1. AlO(OH) (P21): r²SCAN+rVV10 theoretical difference between the minimum direct gap and the fundamental band gap of the freestanding monolayer 0.21 eV, ionisation energy of a free-standing layer 7.86 eV, vacuum level difference across the freestanding monolayer 0.00 eV, theoretical E_g(monolayer) − E_g(bulk) 0.48 eV, 2D magnetization M_2D of a freestanding layer 0 μB per nm²
2. Si2O3Br2 (P321): rev-vdW-DF2 theoretical difference between the minimum direct gap and the fundamental band gap of the freestanding monolayer 0.00 eV, ionisation energy of a free-standing layer 7.46 eV, vacuum level difference across the freestanding monolayer 0.00 eV, theoretical E_g(monolayer) − E_g(bulk) 0.39 eV, 2D magnetization M_2D of a freestanding layer 0 μB per nm²
3. BiTeI (P3m1): r²SCAN+rVV10 theoretical difference between the minimum direct gap and the fundamental band gap of the freestanding monolayer 0.35 eV, ionisation energy of a free-standing layer 6.01 eV, vacuum level difference across the freestanding monolayer 0.38 eV, theoretical E_g(monolayer) − E_g(bulk) 0.39 eV, 2D magnetization M_2D of a freestanding layer 0 μB per nm²
4. Li(NH3)Cl (Pmn21): r²SCAN+rVV10 theoretical difference between the minimum direct gap and the fundamental band gap of the freestanding monolayer 0.00 eV, ionisation energy of a free-standing layer 5.90 eV, vacuum level difference across the freestanding monolayer 0.00 eV, theoretical E_g(monolayer) − E_g(bulk) -0.41 eV, 2D magnetization M_2D of a freestanding layer 0 μB per nm²
5. CsNaO (R-3m): vdW-DF3-opt2 theoretical difference between the minimum direct gap and the fundamental band gap of the freestanding monolayer 0.15 eV, ionisation energy of a free-standing layer 2.37 eV, vacuum level difference across the freestanding monolayer 0.00 eV, theoretical E_g(monolayer) − E_g(bulk) -0.63 eV, 2D magnetization M_2D of a freestanding layer 0 μB per nm²
6. BOF (Pca21): r²SCAN+D4 theoretical difference between the minimum direct gap and the fundamental band gap of the freestanding monolayer 0.00 eV, ionisation energy of a free-standing layer 10.90 eV, vacuum level difference across the freestanding monolayer 0.00 eV, theoretical E_g(monolayer) − E_g(bulk) 0.13 eV, 2D magnetization M_2D of a freestanding layer 0 μB per nm²
7. BC2N (Pm): r²SCAN+rVV10 theoretical difference between the minimum direct gap and the fundamental band gap of the freestanding monolayer 0.00 eV, ionisation energy of a free-standing layer 4.97 eV, vacuum level difference across the freestanding monolayer 0.00 eV, theoretical E_g(monolayer) − E_g(bulk) 0.87 eV, 2D magnetization M_2D of a freestanding layer 0 μB per nm²
8. NaNbCl6 (R3): r²SCAN+rVV10 theoretical difference between the minimum direct gap and the fundamental band gap of the freestanding monolayer 0.01 eV, ionisation energy of a free-standing layer 8.28 eV, vacuum level difference across the freestanding monolayer 0.00 eV, theoretical E_g(monolayer) − E_g(bulk) 0.12 eV, 2D magnetization M_2D of a freestanding layer 0 μB per nm²
9. romarchite (SnO): r²SCAN+rVV10 theoretical difference between the minimum direct gap and the fundamental band gap of the freestanding monolayer 0.21 eV, ionisation energy of a free-standing layer 5.85 eV, vacuum level difference across the freestanding monolayer 0.00 eV, theoretical E_g(monolayer) − E_g(bulk) 3.41 eV, 2D magnetization M_2D of a freestanding layer 0 μB per nm²
10. Si(BO3)Cl (P-1): vdW-DF-cx theoretical difference between the minimum direct gap and the fundamental band gap of the freestanding monolayer 0.00 eV, ionisation energy of a free-standing layer 8.02 eV, vacuum level difference across the freestanding monolayer 0.46 eV, theoretical E_g(monolayer) − E_g(bulk) 0.06 eV, 2D magnetization M_2D of a freestanding layer 0 μB per nm²
11. tetragonal AgI (P4/nmm): r²SCAN+D4 theoretical difference between the minimum direct gap and the fundamental band gap of the freestanding monolayer 0.00 eV, ionisation energy of a free-standing layer 5.96 eV, vacuum level difference across the freestanding monolayer 0.00 eV, theoretical E_g(monolayer) − E_g(bulk) 0.71 eV, 2D magnetization M_2D of a freestanding layer 0 μB per nm²
12. NiBr2 (R-3m): r²SCAN+rVV10 theoretical difference between the minimum direct gap and the fundamental band gap of the freestanding monolayer 0.75 eV, ionisation energy of a free-standing layer 6.61 eV, vacuum level difference across the freestanding monolayer 0.00 eV, theoretical E_g(monolayer) − E_g(bulk) 0.01 eV, 2D magnetization M_2D of a freestanding layer 17.4 μB per nm²
13. RhOBr (Pmmn): r²SCAN+D4 theoretical difference between the minimum direct gap and the fundamental band gap of the freestanding monolayer 0.20 eV, ionisation energy of a free-standing layer 5.29 eV, vacuum level difference across the freestanding monolayer 0.00 eV, theoretical E_g(monolayer) − E_g(bulk) 0.16 eV, 2D magnetization M_2D of a freestanding layer 0 μB per nm²
14. TeSe2 (P-3m1): vdW-DF-cx theoretical difference between the minimum direct gap and the fundamental band gap of the freestanding monolayer 0.53 eV, ionisation energy of a free-standing layer 5.61 eV, vacuum level difference across the freestanding monolayer 0.00 eV, theoretical E_g(monolayer) − E_g(bulk) 0.54 eV, 2D magnetization M_2D of a freestanding layer 0 μB per nm²
15. HSi2O3Cl (R3): r²SCAN+rVV10 theoretical difference between the minimum direct gap and the fundamental band gap of the freestanding monolayer 0.05 eV, ionisation energy of a free-standing layer 8.22 eV, vacuum level difference across the freestanding monolayer 0.89 eV, theoretical E_g(monolayer) − E_g(bulk) 0.56 eV, 2D magnetization M_2D of a freestanding layer 0 μB per nm²
16. CdI2-type MgCl2: vdW-DF3-opt2 theoretical difference between the minimum direct gap and the fundamental band gap of the freestanding monolayer 0.00 eV, ionisation energy of a free-standing layer 8.41 eV, vacuum level difference across the freestanding monolayer 0.00 eV, theoretical E_g(monolayer) − E_g(bulk) 0.61 eV, 2D magnetization M_2D of a freestanding layer 0 μB per nm²
17. BaPbF4 (P4/nmm): rev-vdW-DF2 theoretical difference between the minimum direct gap and the fundamental band gap of the freestanding monolayer 0.36 eV, ionisation energy of a free-standing layer 5.80 eV, vacuum level difference across the freestanding monolayer 0.00 eV, theoretical E_g(monolayer) − E_g(bulk) 0.08 eV, 2D magnetization M_2D of a freestanding layer 0 μB per nm²
18. YHCl2 (P63/mmc): rev-vdW-DF2 theoretical difference between the minimum direct gap and the fundamental band gap of the freestanding monolayer 0.09 eV, ionisation energy of a free-standing layer 7.50 eV, vacuum level difference across the freestanding monolayer 0.00 eV, theoretical E_g(monolayer) − E_g(bulk) 0.34 eV, 2D magnetization M_2D of a freestanding layer 0 μB per nm²
19. SbAsP2Se6 (Cm): vdW-DF-cx theoretical difference between the minimum direct gap and the fundamental band gap of the freestanding monolayer 0.30 eV, ionisation energy of a free-standing layer 4.86 eV, vacuum level difference across the freestanding monolayer 0.14 eV, theoretical E_g(monolayer) − E_g(bulk) 0.38 eV, 2D magnetization M_2D of a freestanding layer 0 μB per nm²
20. Mg5O4F2 (P-3m1): vdW-DF3-opt2 theoretical difference between the minimum direct gap and the fundamental band gap of the freestanding monolayer 0.00 eV, ionisation energy of a free-standing layer 7.87 eV, vacuum level difference across the freestanding monolayer 0.00 eV, theoretical E_g(monolayer) − E_g(bulk) 0.11 eV, 2D magnetization M_2D of a freestanding layer 0 μB per nm²
21. Li2CuTaSe4 (I222): vdW-DF-cx theoretical difference between the minimum direct gap and the fundamental band gap of the freestanding monolayer 0.13 eV, ionisation energy of a free-standing layer 5.91 eV, vacuum level difference across the freestanding monolayer 0.00 eV, theoretical E_g(monolayer) − E_g(bulk) 0.36 eV, 2D magnetization M_2D of a freestanding layer 0 μB per nm²
22. BiSbTe3 (R3m): rev-vdW-DF2 theoretical difference between the minimum direct gap and the fundamental band gap of the freestanding monolayer 0.26 eV, ionisation energy of a free-standing layer 5.32 eV, vacuum level difference across the freestanding monolayer 0.05 eV, theoretical E_g(monolayer) − E_g(bulk) 0.60 eV, 2D magnetization M_2D of a freestanding layer 0 μB per nm²
23. LuOCl (R-3m): r²SCAN+rVV10 theoretical difference between the minimum direct gap and the fundamental band gap of the freestanding monolayer 0.46 eV, ionisation energy of a free-standing layer 8.22 eV, vacuum level difference across the freestanding monolayer 0.00 eV, theoretical E_g(monolayer) − E_g(bulk) 0.14 eV, 2D magnetization M_2D of a freestanding layer 0 μB per nm²
24. RbKO (R-3m): r²SCAN+rVV10 theoretical difference between the minimum direct gap and the fundamental band gap of the freestanding monolayer 0.29 eV, ionisation energy of a free-standing layer 1.55 eV, vacuum level difference across the freestanding monolayer 0.00 eV, theoretical E_g(monolayer) − E_g(bulk) -0.87 eV, 2D magnetization M_2D of a freestanding layer 0 μB per nm²